| Formula | Theory | Remark | κAF at 100 K [W m-1 K-1] | κAF at 150 K [W m-1 K-1] | κAF at 200 K [W m-1 K-1] | κAF at 250 K [W m-1 K-1] | κAF at 400 K [W m-1 K-1] | κAF at 500 K [W m-1 K-1] |
|---|---|---|---|---|---|---|---|---|
| amorphous Ti63Al24La13 oxide | r2SCAN+rVV10 | a learned potential made the glass; this method failed its lab check; its conductivities tend to be low | 0.467 | 0.704 | 0.881 | 1.01 | 1.22 | 1.29 |
| a-ITZO (In:Sn:Zn = 41:32:27) | r2SCAN+rVV10 | a learned potential made the glass; this method failed its lab check; its conductivities tend to be low | 0.441 | 0.580 | 0.676 | 0.743 | 0.845 | 0.875 |
| amorphous silicon magnesium oxide (Si₀.₆₆Mg₀.₃₄O₁.₆₆) | r2SCAN+rVV10 | a learned potential made the glass; this method failed its lab check; its conductivities tend to be low | 0.474 | 0.676 | 0.816 | 0.915 | 1.08 | 1.14 |
| amorphous zirconium bismuth oxide (Zr₀.₅₁Bi₀.₄₉O₁.₇₅₅) | r2SCAN+rVV10 | a learned potential made the glass; this method failed its lab check; its conductivities tend to be low | 0.326 | 0.453 | 0.546 | 0.610 | 0.708 | 0.737 |